Simulation summary

[DFT (LDA)] Nb2CN in P-6m2: D(E) averaged from about 0.4 eV below to about 0.4 eV above E_F = 0.486 states/eV per atom
[DFT-PBE] Al7 Ba1 Ge1 Sr1 in P4mm, no. 99, neutral O interstitial defect, 30 atoms/cell: D(E) averaged from about 0.4 eV below to about 0.4 eV above E_F = 0.311 states/eV per atom
[DFT-r2SCAN] TaNb4N5 in Amm2: D(E) averaged from about 0.4 eV below to about 0.4 eV above E_F = 0.114 states/eV per atom
[DFT-r2SCAN] Ru2 Ta1 Ti1 in P4/mmm, no. 123, substitutional Nb on the Ti site, substitution level 1/8: D(E) averaged from about 0.4 eV below to about 0.4 eV above E_F = 0.957 states/eV per atom
[DFT (LDA)] C4 Mo1 Si3 in P3m1, no. 156 (remark: doubtful: the average over energy may be far from the value at the Fermi level itself, and can even change the other way): D(E) averaged from about 0.4 eV below to about 0.4 eV above E_F = 0.305 states/eV per atom
[r2SCAN+rVV10] MoP in P3m1, neutral Mo vacancy, 36-atom cell: D(E) averaged from about 0.4 eV below to about 0.4 eV above E_F = 0.378 states/eV per atom
[WC] As2 Mg3 P4 in P-43m, no. 215: D(E) averaged from about 0.4 eV below to about 0.4 eV above E_F = 0.308 states/eV per atom, highest Γ-point phonon frequency of the simulation cell = 338.1 cm-1
[DFT-PBEsol] Ga4 Ti2 Zr1 in I4/mmm, no. 139: D(E) averaged from about 0.4 eV below to about 0.4 eV above E_F = 0.668 states/eV per atom
[DFT-r2SCAN] C1 N1 Ti1 V1 in R3m, no. 160: D(E) averaged from about 0.4 eV below to about 0.4 eV above E_F = 0.424 states/eV per atom
[DFT-PBE] Fe2CoNi in Pmmm, Pt substituting for Co, 25% Pt: D(E) averaged from about 0.4 eV below to about 0.4 eV above E_F = 0.992 states/eV per atom, electron spin polarization in an energy window around E_F = -49.98 %, total spin moment m_s of the cell = 28.67 μB, maximum spin magnetic moment on a single atom = 2.650 μB
[DFT-PBEsol] Ni2B in I4/mcm, S substituting for B, 12.5% S: D(E) averaged from about 0.4 eV below to about 0.4 eV above E_F = 0.546 states/eV per atom
[DFT-PBEsol] C1 N1 Nb1 W1 in Pmma, no. 51, substitutional Mo on the W site, doped with 12.5% molybdenum: D(E) averaged from about 0.4 eV below to about 0.4 eV above E_F = 0.262 states/eV per atom
[DFT (LDA)] Br2 Cu1 in C2/m, no. 12, -0.8% biaxial strain in the (001) plane: D(E) averaged from about 0.4 eV below to about 0.4 eV above E_F = 0.617 states/eV per atom
[DFT-PBEsol] C1 Hf1 N1 Zr1 in R3m, no. 160, substitutional Pb on the Hf site, substitution level 1/7: D(E) averaged from about 0.4 eV below to about 0.4 eV above E_F = 0.248 states/eV per atom
[DFT-PBE] Ba2 Ir1 O4 in I4/mmm, no. 139, substitutional N on the O site (next to 1 Ir), substitution level 1/20: D(E) averaged from about 0.4 eV below to about 0.4 eV above E_F = 0.462 states/eV per atom
[DFT-PBEsol] Au4 Ti1 in C2/m, no. 12, substitutional Ag on the Au site, substitution level 1/24 (remark: doubtful): D(E) averaged from about 0.4 eV below to about 0.4 eV above E_F = 0.488 states/eV per atom
[WC] hexagonal NbSi2, substitutional As on the Si site, doped with 16.7% arsenic: D(E) averaged from about 0.4 eV below to about 0.4 eV above E_F = 0.312 states/eV per atom
[AM05] Ge1 Pd6 Si2 in P3, no. 143, neutral vacant Si site (site 2 of 2), 27 atoms/cell: D(E) averaged from about 0.4 eV below to about 0.4 eV above E_F = 0.366 states/eV per atom
[DFT (LDA)] Au1 La1 in Cmcm, no. 63, neutral B interstitial defect, biaxially strained by -0.5% in the (001) plane, cell of 24 atoms: D(E) averaged from about 0.4 eV below to about 0.4 eV above E_F = 0.832 states/eV per atom
[SCAN] Nb1 Rh1 in P4/mmm, no. 123, substitutional Mo on the Nb site, substitution level 1/16: D(E) averaged from about 0.4 eV below to about 0.4 eV above E_F = 0.762 states/eV per atom
[DFT-PBEsol] Pd8GeSi7 in Pm: D(E) averaged from about 0.4 eV below to about 0.4 eV above E_F = 0.295 states/eV per atom
[revPBE] D022 TaAl3, neutral vacant Ta site, 36 atoms/cell: D(E) averaged from about 0.4 eV below to about 0.4 eV above E_F = 0.236 states/eV per atom
[DFT-PBE] Nb1 S2 Se2 W1 in P-6m2, no. 187, neutral Nb antisite on the W site, 24 atoms/cell: D(E) averaged from about 0.4 eV below to about 0.4 eV above E_F = 0.491 states/eV per atom
[DFT (LDA)] Mo1 Nb1 Se3 Te1 in P3m1, no. 156: D(E) averaged from about 0.4 eV below to about 0.4 eV above E_F = 0.464 states/eV per atom